Within r2SCAN on HSE06 geometries, hafnium-site titanium complexed with hafnium-site tin in monoclinic hafnium oxide (space group P21/c) (charge -1, spin 1/2, about C1 symmetry, nucleus: O with 1 Hf at 2.01 Å, 1 Sn at 2.02 Å and 1 Ti at 2.06 Å, 2.06 Å from the atom with the most spin) (remark: in a test radical the isotropic part was over 25% off the all-electron value) is found to have an isotropic part of the ¹⁷O hyperfine tensor of 2.15 MHz and an anisotropic part b of the ¹⁷O hyperfine interaction (A∥ = a_iso + 2b) of -0.60 MHz.
Within HSE, hafnium-site yttrium complexed with hafnium-site strontium in ordered Hf0.5Zr0.5O2 (space group Pc) (polar orthorhombic phase, Hf and Zr in alternate (001) planes, charge 0, spin 1/2, about C1 symmetry, nucleus: O with 2 Zr at 2.07 to 2.26 Å, 1 Hf at 2.15 Å and 1 O at 2.30 Å, 2.3 Å from the atom with the most spin) (remark: a lower, rearranged state exists) is found to have an isotropic part of the ¹⁷O hyperfine tensor of -44.7 MHz, an anisotropic part b of the ¹⁷O hyperfine interaction (A∥ = a_iso + 2b) of -42.0 MHz, a ¹⁷O quadrupole coupling constant of -3.71 MHz, a ηQ of 0.56, a N↑ − N↓ in the atom's Voronoi cell of 0.253 electrons and a PAW-sphere s spin population of the atom of 0.007 electrons.
Within r2SCAN on HSE06 geometries, zirconium-site cobalt in monoclinic zirconia (charge -2, spin 3/2, about C1 symmetry, nucleus: O with 2 Zr at 1.99 to 2.01 Å and 1 Co at 2.16 Å, 2.16 Å from the atom with the most spin) (remark: in a test radical the isotropic part was over 25% off the all-electron value) is found to have an isotropic part of the ¹⁷O hyperfine tensor of -11.6 MHz and an anisotropic part b of the ¹⁷O hyperfine interaction (A∥ = a_iso + 2b) of -3.01 MHz.
Within HSE, gallium-site magnesium complexed with gallium-site indium in beta-gallium oxide (space group C2/m) (charge +1, spin 1, on the Ga site with 6 O at a mean 2.00 Å and the Ga site with 6 O at a mean 2.00 Å, about C1 symmetry, nucleus: O with 2 Ga at 1.92 to 2.12 Å and 1 Mg at 2.15 Å, with the most spin) is found to have an isotropic part of the ¹⁷O hyperfine tensor of -26.0 MHz, an anisotropic part b of the ¹⁷O hyperfine interaction (A∥ = a_iso + 2b) of -65.0 MHz, a ¹⁷O quadrupole coupling constant of -14.2 MHz, a ηQ of 0.39, a N↑ − N↓ in the atom's Voronoi cell of 0.884 electrons and a PAW-sphere s spin population of the atom of 0.013 electrons.
Magnesium-site chromium in MgO (magnesium oxide) (charge +1, spin 3/2, about Oh symmetry, nucleus: O with 1 Cr at 2.02 Å and 5 Mg at 2.12 to 2.21 Å, 2.02 Å from the atom with the most spin, mean of 6 alike) was studied in PBEsol on HSE06 geometries, where its isotropic part of the ¹⁷O hyperfine tensor equals 1.23 MHz, its anisotropic part b of the ¹⁷O hyperfine interaction (A∥ = a_iso + 2b) equals 1.77 MHz, its ¹⁷O quadrupole coupling constant equals -2.31 MHz and its N↑ − N↓ in the atom's Voronoi cell equals 0.035 electrons.
Germanium-site aluminum complexed with germanium-site aluminum in rutile germanium dioxide (charge 0, spin 1, about Cs symmetry, nucleus: O with 2 Ge at 1.88 Å and 1 Al at 1.89 Å, 2.65 Å from the atom with the most spin, mean of 2 alike) was studied in PBEsol on HSE06 geometries (remark: not a gapped ground state in this method), where its isotropic part of the ¹⁷O hyperfine tensor equals -2.54 MHz, its anisotropic part b of the ¹⁷O hyperfine interaction (A∥ = a_iso + 2b) equals -3.94 MHz, its ¹⁷O quadrupole coupling constant equals 6.11 MHz and its N↑ − N↓ in the atom's Voronoi cell equals 0.060 electrons.
Aluminum-site ruthenium in α-alumina (space group R-3c) (charge +1, spin 1, about C1 symmetry, nucleus: O with 3 Al at 1.89 to 2.06 Å and 1 Ru at 1.98 Å, 1.98 Å from the atom with the most spin) was studied in r2SCAN on HSE06 geometries (remark: in a test radical the isotropic part was over 25% off the all-electron value), where its isotropic part of the ¹⁷O hyperfine tensor equals -5.07 MHz and its anisotropic part b of the ¹⁷O hyperfine interaction (A∥ = a_iso + 2b) equals -3.79 MHz.
A hydrogen interstitial complexed with a silicon antisite on the hafnium site in hafnon (hafnium silicate) (charge +2, spin 1/2, about C1 symmetry, nucleus: O with 1 Si at 1.61 Å and 2 Hf at 2.11 to 2.26 Å, 2.61 Å from the atom with the most spin) was studied in HSE, where its isotropic part of the ¹⁷O hyperfine tensor equals -2.68 MHz, its anisotropic part b of the ¹⁷O hyperfine interaction (A∥ = a_iso + 2b) equals -7.82 MHz, its ¹⁷O quadrupole coupling constant equals -2.28 MHz, its ηQ equals 0.77, its N↑ − N↓ in the atom's Voronoi cell equals 0.042 electrons and its PAW-sphere s spin population of the atom equals 0.001 electrons.
Oxygen-site tellurium in α-quartz silica (space group P3221) (charge +1, spin 1/2, about C1 symmetry, nucleus: O with 2 Si at 1.63 Å, 3.11 Å from the atom with the most spin) was studied in DD-PBE0 on HSE06 geometries, where its isotropic part of the ¹⁷O hyperfine tensor equals -28.2 MHz, its anisotropic part b of the ¹⁷O hyperfine interaction (A∥ = a_iso + 2b) equals -4.67 MHz, its ¹⁷O quadrupole coupling constant equals -5.28 MHz and its N↑ − N↓ in the atom's Voronoi cell equals 0.048 electrons.
Within PBEsol on HSE06 geometries, zinc-site bismuth in ZnO (zinc oxide) (charge +2, spin 1/2, about C3v symmetry, nucleus: O with 3 Zn at 2.06 to 2.07 Å and 1 Bi at 2.11 Å, 3.38 Å from the atom with the most spin) (remark: another electronic state than HSE06's; not a gapped ground state in this method) is found to have an isotropic part of the ¹⁷O hyperfine tensor of -22.0 MHz, an anisotropic part b of the ¹⁷O hyperfine interaction (A∥ = a_iso + 2b) of -9.29 MHz, a ¹⁷O quadrupole coupling constant of -2.57 MHz and a N↑ − N↓ in the atom's Voronoi cell of 0.061 electrons.
Within r2SCAN on HSE06 geometries, silicon-site scandium in sinoite (disilicon dinitride oxide) (charge 0, spin 1/2, about C1 symmetry, nucleus: O with 2 Si at 1.62 to 1.64 Å, 2.7 Å from the atom with the most spin) (remark: in a test radical the isotropic part was over 25% off the all-electron value) is found to have an isotropic part of the ¹⁷O hyperfine tensor of -5.73 MHz and an anisotropic part b of the ¹⁷O hyperfine interaction (A∥ = a_iso + 2b) of -5.90 MHz.